DFT results

## monoclinic TiVSn₂S₈ (C2/m)
HSE06 results
calculated electronic band gap: 0.00 eV

## rhombohedral Ca₃AsPO₈ (R3m), +2% uniaxial strain along [11-20]
HSE06@PBE results
calculated electronic band gap: 6.34 eV